DFT results

Boltzmann equation in r2SCAN predicts that Ba3ZrF10 (space group Cmcm) (temperature: 50) has a directionally averaged lattice thermal conductivity κ_L at 50 K from the r2SCAN phonon BTE of 3.97 W/m-K, a lattice contribution to the thermal conductivity along the least conducting axis at 50 K, calculated by solving the BTE with the r²SCAN functional of 3.16 W/m-K, a ratio of κ_L in the most conductive direction to that in the least conductive at 50 K (Boltzmann transport, r²SCAN) of 1.41, a r2SCAN BTE mode-averaged phonon linewidth normalized by frequency at 50 K of 0.93 % and a wave-like tunneling fraction of the lattice thermal conductivity at 50 K from the Boltzmann transport equation with r2SCAN of 2.05 %.